Computed values

Q: What does HSE06 ΔSCF on r²SCAN geometries give for an In-on-Ga antisite in ZnGaInO4 (P2/m, monoclinic) (Ga and Zn ordered in rows, charge 0, atom: O with 4 In at 2.08 to 2.22 Å, 2.1 Å from the defect) (remark: such values missed their lab check)?
A: The O 1s core-level shift relative to the same site in the perfect crystal is 0.08 eV and the ΔE_B(O 1s) relative to the perfect-crystal O site average is -0.02 eV.

Task: estimate the harmonic transition-state theory on RPBE//rev-vdW-DF2 result for the reaction SiH3SiHSiH3* → SiH3SiH* + SiH3* on Mo/Si-terminated tetragonal MoSi2(110) (remark: an adsorbate has partly split).
Answer: lg(k_fwd/s⁻¹) at 200 °C 7.5, lg(k_fwd/s⁻¹) at 300 °C 8.5 and lg(k_fwd/s⁻¹) at 400 °C 9.2

Task: estimate the ωB97M-V//r²SCAN+rVV10 result for the reaction BCl3(g) + H* → BCl2* + HCl(g) (exchange with a surface group; the two bonds swap partners) at a surface Ge atom on H-terminated Ge(001)-(2×1) (2.56 nm² cell) (remark: not checked against measurements).
Answer: activation energy from the adsorbed state 1.55 eV, apparent activation energy (TS relative to the separated reactants) 1.30 eV, E_b,rev referenced to the adsorbed products 1.04 eV and maximum uphill energy along the full pathway through desorption, from any state to any later one 1.55 eV

Task: estimate the transition-state theory on ωB97M-V//r²SCAN+rVV10 result for the etch step (*CH2)2(*O)SiF + HF(g) → (*CH2)(*O)SiF2 + *CH3 (HF breaking the Si-C back bond; CH2 in place of two of the site's O neighbours) on hydroxylated α-cristobalite SiO2(101) surface with a single-silanol density of 4.9 OH/nm² (1.63 nm² cell) (remark: r2SCAN+rVV10 missed its lab check on barriers).
Answer: log10 of the rate per empty site in s⁻¹ for gas-phase reactant at 1 Torr crossing the barrier at 25 °C -25.6, log10 of the rate per empty site in s⁻¹ for gas-phase reactant at 1 Torr crossing the barrier at 250 °C -13.6, log10 of the rate per empty site in s⁻¹ for gas-phase reactant at 1 Torr crossing the barrier at 600 °C -7.1, log10 of the rate constant (s⁻¹) from the adsorbed state at 25 °C -25.5, log10 of the rate constant (s⁻¹) from the adsorbed state at 250 °C -9.4 and log10 of the rate constant (s⁻¹) from the adsorbed state at 600 °C -0.8